WTeO6 (R-3, #148) was studied in DFT (LDA), where its calculated band gap equals 1.54 eV.
rhombohedral Sb (uniaxial strain ∥ [11-20]: +0.5%) was studied in DFT (LDA) (remark: doubtful), where its mean density of states in a window of roughly ±0.2 eV centred on EF equals 0.061 states/eV per atom.
Co3Ir4Ru (P2, #3) (strained +4.5% in shear between [001] and [010]) was studied in DFT-PBEsol, where its total magnetic moment per atom equals 0.41 μ_B/atom.
WGe2SiO8 (Immm, #71) (+2.4% biaxial strain in (001), no Poisson relaxation) was studied in PET-MAD-S 1.6 (machine-learned potential), where its elastic strain energy equals 21.30 meV/atom and its average in-plane normal stress (+ tensile, − compressive) equals 13.91 GPa.
Within DFT-PBEsol, Li2S (Fm-3m) (on the lattice of Li2Se) is found to have a min. optical phonon freq. at Γ (imag. as negative) of 249.8 cm⁻¹, a relative permittivity εr (electronic contribution, averaged over directions) of 3.880, a directionally averaged long-wavelength refractive index of 1.970 and a birefringence Δn (ne − no) of 0.000.
Within PET-OMat-S (machine-learned potential), AgLiNa6S4 (C2/m, #12) is found to have a cell volume per atom of 23.5 Å³/atom.
Within GFN1-xTB (tight binding), brookite TiO2 (Pbca, #61) (uniaxial strain ∥ [001]: -1%) is found to have an orientationally averaged effective hole mass (harmonic average) of 4.515 m₀, an elastic strain energy of 0.619 meV/atom and an applied uniaxial stress (σ > 0 for tension) of -1.985 GPa. When unstrained TiO2 (anatase, I41/amd) is measured, the hole mass is 0.8 m_e.
HfGeSi2O8 (P2, #3) was studied in SevenNet-l3i5 (machine-learned potential), where its E_f equals -2.44 eV/atom.
Within DFT-r2SCAN, BiFePbBaO6 (F-43m, #216) (treated as non-magnetic) (remark: doubtful) is found to have a mean density of states in a window of roughly ±0.4 eV centred on EF of 0.862 states/eV per atom.
Within DFT-PBE, rock-salt TiN is found to have a mean density of states in a window of roughly ±0.2 eV centred on EF of 0.426 states/eV per atom and a mean Fermi velocity ⟨vF⟩ of 7.032 10⁵ m/s.
Within DFT (LDA), SnZnN2 (R3m, #160) (remark: doubtful: it includes the strain energy of another functional's geometry) is found to have an E_f of -0.12 eV/atom.
NiPd4Pt3Si8 (Pm, #6) (at 3 gigapascals) was studied in DFT (LDA), where its cell volume per atom equals 14.0 Å³/atom.